compound & symmetry & system & method & remark & result & measured \\
\hline
W$_{3}$Au & Fm$\bar{3}$m, cubic & - & PET-OMat-S (machine-learned potential) & doubtful: the cell and its end members may not have kept one structure & energy of mixing from W and Au in the Im-3m structure 528.7 meV/atom & - \\
Zr$_{4}$Sc$_{2}$GaTe$_{2}$ & Amm2, orthorhombic & - & DFT-PBEsol & - & formation energy -0.73 eV/atom & - \\
(11$\bar{2}$0) BaSrNF surface & R3m, rhombohedral & 5.8 Å film & DFT-PBEsol & - & surface energy 0.83 J/m2 & - \\
ordered TiSe$_{0.5}$S$_{0.5}$ & Imm2, orthorhombic & Nb$_{Ti}$, 1 in 16 & DFT (r2SCAN) & doubtful: the average over energy may be far from the value at the Fermi level itself, and can even change the other way & density of states within about 0.4 eV of the Fermi level 0.310 states/eV per atom & - \\
SnPtS$_{4}$ & P2/m, monoclinic & sheet, 3 layers & DFT (LDA) & - & ionization energy 6.18 eV & - \\
TaGa2Al & - & (100) film, about 8 Å thick, with Sn for the outermost Al & DFT-PBEsol & - & calculated band gap 0.00 eV & - \\
(001) GaSb surface & Pa$\bar{3}$, cubic & 7.5 Å film & DFT-PBE & - & ionization energy 4.40 eV & GaSb (F-43m): ionisation energy = 4.91 eV \\
Nb$_{2}$CP MAX phase & - & V$_{P}$ (q = 0), 32-atom cell, from the pure elements & SCAN & doubtful: it includes the strain energy of another functional's geometry & formation energy 2.44 eV & - \\
WTaTe$_{4}$ & P$\bar{6}$m2, hexagonal & Nb$_{W}$, 1 in 4 & DFT-PBE & doubtful & density of states within about 0.4 eV of the Fermi level 0.547 states/eV per atom & - \\
HfSnS$_{4}$ & P$\bar{3}$m1, trigonal & Al$_{Hf}$, 1 in 4 & DFT (LDA) & doubtful: it includes the strain energy of another functional's geometry & substitution energy 3.08 eV & - \\
Sb$_{2}$Se$_{3}$ & Pnma, orthorhombic & sheet, 2 layers & r2SCAN+D3(BJ) & - & hole mass (harmonic mean over directions) 0.724 m_e & - \\
CsCl-type LuAu & - & V$_{Lu}$ (q = 0), 32-atom cell & rSCAN & - & density of states within about 0.4 eV of the Fermi level 0.523 states/eV per atom & - \\
ordered CdSe$_{0.5}$S$_{0.5}$ & P$\bar{4}$m2, tetragonal & - & DFT (LDA) & - & volume 25.3 Å³/atom & - \\
BiSbAs$_{2}$O$_{10}$ & P$\bar{1}$, triclinic & Sb$_{As}$ (q = 0), 28-atom cell, from the pure elements & DFT (LDA) & doubtful: it includes the strain energy of another functional's geometry & formation energy 0.34 eV & - \\
InGaAlAs$_{3}$ & P3m1, trigonal & - & MACE-MPA-0+D3(BJ) (machine-learned potential) & - & formation energy -0.28 eV/atom & - \\
Ru2CoCuAl2 & Cmmm & (100) surface, 8.2 Å film & DFT-PBE & - & calculated band gap 0.00 eV & - \\
LuNaSSe & I4$_{1}$md, tetragonal & V$_{S}$ (q = 0), 32-atom cell, from the pure elements & DFT (r2SCAN) & - & formation energy 5.11 eV & - \\
Li$_{2}$CoTiO$_{4}$ & C2/m, monoclinic & - & DFT-PBE & - & calculated widest gap near the Fermi level 0.233 eV; calculated gap between filled and empty levels 0.049 eV & - \\
(100) Ru$_{2}$CoAl$_{3}$ surface & Cmmm, orthorhombic & 4.1 Å film & DFT (r2SCAN) & - & density of states within about 0.2 eV of the Fermi level 1.149 states/eV per atom & - \\
NbW2S4Se2 & Cm & - & rev-vdW-DF2 & - & density of states within about 0.2 eV of the Fermi level 0.344 states/eV per atom & - \\
Co & - & (001) film, about 10 Å thick, with Ir for the outermost Co & rVV10 & - & work function 5.62 eV & - \\
HfTiO4 & P-421m & (001) surface, 18.5 Å film & revPBE & doubtful: it includes the strain energy of another functional's geometry & surface energy 1.55 J/m2 & - \\
(001) GaAlS$_{3}$ surface & C2/m, monoclinic & 13.8 Å film & DFT-PBE & - & calculated band gap 1.39 eV & - \\
ordered ScAs$_{0.5}$P$_{0.5}$ & P4/mmm, tetragonal & - & PET-OMat-S (machine-learned potential) & - & highest zone-centre vibration of the computed cell 271.4 cm⁻¹; energy of mixing from ScAs and ScP in the Fm-3m structure 12.37 meV/atom & - \\
Hg$_{2}$GeO$_{4}$ & Fddd, orthorhombic & sheet, 2 layers & PET-OMat-S+D3(BJ) (machine-learned potential) & - & cleavage energy 0.73 J/m2 & - \\
(110) BaSrPt$_{2}$Sb$_{6}$ surface & Amm2, orthorhombic & 5.3 Å film & DFT (r2SCAN) & doubtful: it includes the strain energy of another functional's geometry & surface energy 0.24 J/m2 & - \\
ordered Ba$_{0.5}$Sr$_{0.5}$F$_{2}$ & R$\bar{3}$m, rhombohedral & - & DFT-PBEsol & - & formation energy -4.12 eV/atom & - \\
Al$_{4}$P$_{2}$NAs & Pm, monoclinic & - & DFT-PBE & - & formation energy -0.53 eV/atom & - \\
NbMoS4 & - & As substituting for S (next to 2 Mo and 1 Nb) in a sheet, 4.17% As & DFT-PBEsol & - & work function 6.01 eV & - \\
Mn$_{2}$IrCoGe$_{2}$ & P$\bar{6}$m2, hexagonal & Ru$_{Ir}$, 1 in 6 & DFT (r2SCAN) & doubtful: it includes the strain energy of another functional's geometry & substitution energy 0.40 eV & - \\
(010) AlBN$_{2}$ surface & Cm, monoclinic & 4.1 Å film & DFT-PBE & - & ionization energy 4.84 eV & - \\
Si$_{6}$C$_{5}$Ge & P1, triclinic & Bi$_{Ge}$, 1 in 4 & DFT (r2SCAN) & - & density of states within about 0.4 eV of the Fermi level 0.072 states/eV per atom & - \\